Calculated properties

Q: What does BEEF-vdW on rev-vdW-DF2 geometries give for an ordered monolayer of the alcohol C4H10O (R-OH → RO* + ½ H2, R = butyl) on unmodified nickel (111) (molecules packed at 5.5 per nm², 2 to a cell) (remark: this kind of calculation missed its lab check; such changes were mostly too negative)?
A: The change in work function on coating is -2.04 eV.

Task: estimate the transition-state theory on HSE06-D3(BJ)//r2SCAN+rVV10 result for the ligand transfer F* + GeCl4 → Cl* + GeFCl3, which hands Cl to a top Al atom (originally bonded to 4 F and 2 O) on amorphous-phase AlOF (A = 1.39 nm² per surface cell) (remark: r2SCAN+rVV10 missed its lab check on barriers; one site of one small amorphous model; the starting site has a lower form).
Answer: log10 of the rate of crossing the barrier in s⁻¹ (from the gas at 1 Torr, per free site, 150 °C) -4.8, log10 of the rate of crossing the barrier in s⁻¹ (from the gas at 1 Torr, per free site, 250 °C) -3.7, log10 of the rate of crossing the barrier in s⁻¹ (from the gas at 1 Torr, per free site, 350 °C) -3.0, log10 of the rate constant of crossing the barrier in s⁻¹ (from the adsorbed state, 150 °C) -0.3, log10 of the rate constant of crossing the barrier in s⁻¹ (from the adsorbed state, 250 °C) 2.0 and log10 of the rate constant of crossing the barrier in s⁻¹ (from the adsorbed state, 350 °C) 3.5

Task: estimate the r2SCAN result for vanadium in place of an titanium atom in amorphous Ti35Al15N50 (avg. over sites) (remark: not checked against measurements; a learned potential made the glass).
Answer: substitution energy (against bulk V and bulk Ti) 1.06 eV

Q: What does PBEsol on r2SCAN geometries give for Ta diffusion by exchange with a vacancy in cubic RuAl (space group Pm-3m) (starting from an Ta_Ru–V_Ru pair, whose minimum-energy arrangement puts Ta on the Al sublattice) (remark: not checked against measurements; the host rearranges differently round the pair and the lone vacancy)?
A: The solute-vacancy binding energy (positive if they attract) is 0.73 eV.

Task: estimate the HSE06 result for a Co substitutional on La in hexagonal La2O3 (total magnetic moment 3 μB for q = -1 and 2 μB for q = -2, metastable configuration at q = -2) (remark: it has rearranged away from the named sites; the carrier changes its orbital on the way; a real capture probably passes through an excited state; one vibration describes it poorly; the host also self-traps holes; from an extrapolated curve; such barriers missed their lab check, and real ones can be far lower).
Answer: Marcus capture barrier (hole capture at charge -2) 1.13 eV

Task: estimate the RPBE on rescaled rev-vdW-DF2 geometries result for the Si-terminated NbSi2(10-12) slab with Rh substituted at one Si site 1.9 Å below the surface (remark: the same calculation in rev-vdW-DF2 missed its lab check on pure metals).
Answer: substitution energy (Rh taken from solid Rh, Si returned to solid Si) 0.85 eV and segregation energy (from the like site 4.1 Å deep, negative if this site is favored) -0.46 eV

Q: What does TASK give for a regular Si atom (as a self-trapping site) near the interface of SiO2 on Si(001) (model 4) (interface 1, depth 1.9 Å into a-SiO2, 4 oxygen neighbors) (remark: one site in one model; shallow levels aren't counted)?
A: The stable charge across the gap of Si is 0.00 e.

Q: What does HSE06 give for Mn on Sn's site in rutile SnO2 (space group P42/mnm) (charge +1, spin 2, about C2v symmetry, nucleus: O with 1 Mn at 1.85 Å and 2 Sn at 2.11 Å, 1.85 Å from the atom with the most spin)?
A: The principal ¹⁷O hyperfine value (smallest in size) is 0.76 MHz, the principal ¹⁷O hyperfine value (middle in size) is -3.56 MHz, the principal ¹⁷O hyperfine value (largest in size) is 10.1 MHz and the core-polarization part of the isotropic ¹⁷O hyperfine coupling is -0.62 MHz.

Q: What does r2SCAN+rVV10 give for the reaction N-H* + WF6 → N-WF5* + HF (first ligand exchange) on (NH2 + H)/GaN(10-10) at a coverage of one NH2 on each surface Ga and one H on each surface N (lateral cell size 0.99 nm²) (remark: not checked against measurements; other bonds change too)?
A: The reaction energy (from the separated reactants to the separated products) is -1.12 eV, the reaction energy (from the separated reactants to the adsorbed products, before desorption) is -1.74 eV and the desorption energy of the gaseous product is 0.62 eV.

Task: estimate the optB88-vdW//rev-vdW-DF2 result for the reaction (CH3)2NNH2* → CH3N(CH2)NH2* + H* on Rh(111) precovered with 1.3 hfac per nm² (1.57 nm² cell, hfac: hexafluoroacetylacetonate) (remark: the same calculation in rev-vdW-DF2 missed its lab check on clean surfaces' barriers).
Answer: activation barrier from the adsorbed reactant 0.80 eV

Q: What does r2SCAN on HSE06 geometries give for a complex of a Cl substitutional on O and a Sc substitutional on Zr in monoclinic ZrO2 (charge +1, spin 1/2, on the O site with 3 Zr at a mean 2.09 Å, about C1 symmetry, nucleus: Sc with 6 O at 2.01 to 2.30 Å and 1 Cl at 2.41 Å, part of the defect, 2.3 Å from the atom with the most spin) (remark: this charge is never the stable one)?
A: The net spin on the atom (in its Voronoi cell) is -0.007 electrons.

Task: estimate the rev-vdW-DF2 result for COOH on Mo(321) with 6.3 preadsorbed Br atoms per nm² (lateral cell area: 1.11 nm²) (remark: this method missed its lab check on clean surfaces).
Answer: formation energy (against H2O(g), CH4(g) and H2(g)) 1.12 eV and change in adsorption energy from the clean surface (positive if weaker) 0.75 eV